Computed values

scalar-relativistic r2SCAN gives a free pair of neutral neon and hafnium atoms (lowest state identified, spin-unrestricted SCF) a ⟨S^2⟩ at 1.2 Å separation of 1.01, a ⟨S^2⟩ at 1.3 Å separation of 1.01, a ⟨S^2⟩ at 1.4 Å separation of 1.01, a ⟨S^2⟩ at 1.5 Å separation of 1.01, a ⟨S^2⟩ at 1.6 Å separation of 1.01 and a ⟨S^2⟩ at 1.8 Å separation of 2.18.
HISS gives H at an interstitial site in amorphous In-Ga-Zn oxide (In:Ga:Zn = 1:3:2 at. ratio) (site mean) (remark: a learned potential made the glass; not checked against measurements; leaves out levels buried in the valence band, so may be too shallow; some of its traps are shallow in r2SCAN, and may ionise in a larger cell) a filled Kohn-Sham defect level relative to the conduction band minimum (charge -1, as a hydroxyl beside two trapped electrons) of -1.82 eV.
RPBE//rev-vdW-DF2 gives *RhCl(PF3)2 + *AlI3 → *Rh(PF3)2 + *AlClI3 on the mixed Al/Rh-terminated RhAl(110) surface (remark: this method puts whole depositions too far uphill) a ΔE_rxn (species adsorbed separately) of -0.66 eV.
GGA-PBEsol gives interstitial O at the Σ5 (310)[001] symmetric tilt grain boundary in CsCl-type IrAl (one solute atom per 0.85 nm²) (remark: not checked against measurements) a solute-induced change in the work of separation per solute atom in the Rice-Wang model, lowest-energy site on either fracture surface (negative = embrittling) of -1.25 eV.
harmonic transition-state theory on r2SCAN+rVV10//rev-vdW-DF2 predicts that the reaction NH2* + O* → NH* + OH* on W(110) (remark: the same calculation in rev-vdW-DF2 missed its lab check on barriers) has a common logarithm of the rate constant of the forward reaction in s⁻¹ per site, at 200 °C and unit coverages of 2.7, a common logarithm of the rate constant of the forward reaction in s⁻¹ per site, at 300 °C and unit coverages of 4.5, a common logarithm of the rate constant of the forward reaction in s⁻¹ per site, at 400 °C and unit coverages of 5.8 and a log10 of the backward rate constant in site⁻¹ s⁻¹ at 300 °C and unit coverages of 6.1.
r2SCAN+rVV10 predicts that S-site Bi in free-standing 1T-SnS2 single layer (remark: a further charge may be stable) has a charge state with the lowest formation energy at midgap EF of 1 e.
HSE06-D3(BJ)//r2SCAN+rVV10 gives a full inhibitor layer of pivalic acid (bound by tBuCOOH + OH* → C5H9O2* + H2O) on a-Al2O3 (7.2 OH/nm²) (A = 1.11 nm², θ = 3.6 molecules nm⁻²) (remark: r2SCAN+rVV10 missed its lab check on layers' densities and losses; one patch of a glass that a learned potential made; the slab has a lower form) an average reaction energy per molecule of -0.59 eV and a reaction energy for reinstating the most weakly bound molecule in the layer of -0.12 eV.
optB88-vdW//rev-vdW-DF2 gives the surface reaction CCHNC_ads → CHC_ads + CN_ads over Ni(111) (remark: the same calculation in rev-vdW-DF2 missed its lab check) an ETS − EIS, with the adsorbed reactant as initial state of 1.10 eV.